Au$_{2}$AgIn intermetallic (space group Pmmn) by DFT (PBEsol) => formation energy -0.15 eV per atom
zirconium tungsten germanide (Zr$_{2}$WGe$_{2}$) (space group P4/mbm) by r2SCAN meta-GGA => formation energy -0.65 eV per atom
ordered TaMo$_{1.5}$W$_{1.5}$ (space group Pmmn), 2:2 superlattice by HSE06 hybrid DFT => formation energy -0.11 eV per atom
Cs2MoI6 (space group P-3m1) by MS-PBEl (remark: doubtful: it includes the strain energy of another functional's geometry) => formation energy -0.84 eV per atom
ordered ZnS$_{0.5}$Se$_{0.5}$ (space group I$\bar{4}$2d) by HSE06 hybrid DFT => formation energy -0.90 eV per atom
cobalt aluminum germanide (CoAlGe) (space group Pnma) by r2SCAN meta-GGA => formation energy -0.26 eV per atom
MnNi4Cu3 (space group P4/mmm) by DFT (PBEsol) => formation energy 0.00 eV per atom
titanium thallium indium nitride (Ti$_{6}$TlInN$_{2}$) (space group P4/mmm), 2:2 superlattice by r2SCAN meta-GGA => formation energy -0.93 eV per atom
Mo$_{3}$WTe$_{2}$S$_{2}$Se$_{4}$ (space group Pm), 2:2 superlattice by DFT-LDA (remark: doubtful: it includes the strain energy of another functional's geometry) => formation energy -0.66 eV per atom
Hf$_{2}$Zr$_{4}$Pt$_{3}$Rh$_{3}$ intermetallic (space group Pmmm), 1:1 superlattice by OFR2 (remark: doubtful: it includes the strain energy of another functional's geometry) => formation energy -1.00 eV per atom
Ti2Cu3Ag3 (space group Pmm2), 1 + 1 superlattice by DFT-LDA (remark: doubtful: it includes the strain energy of another functional's geometry) => formation energy 0.06 eV per atom
Pd$_{3}$CuIn intermetallic (space group C2/c) by DFT-LDA (remark: doubtful: it includes the strain energy of another functional's geometry) => formation energy -0.31 eV per atom
chromium cobalt nickel boride (Cr$_{4}$CoNiB$_{4}$) (space group Pmmm), 1:1 superlattice by RPA@r2SCAN => formation energy -0.34 eV per atom
ordered Pd$_{2}$Ge$_{0.5}$Si$_{0.5}$ (space group P4/mmm) by DFT (PBEsol) => formation energy -0.57 eV per atom
NbNiPd intermetallic (space group Pmmn), 2:2 superlattice by r2SCAN meta-GGA => formation energy -0.30 eV per atom
PtRhCo$_{8}$ intermetallic (space group P4/m), 1:1 superlattice by MACE-MPA-0 (machine-learned potential) => formation energy 0.00 eV per atom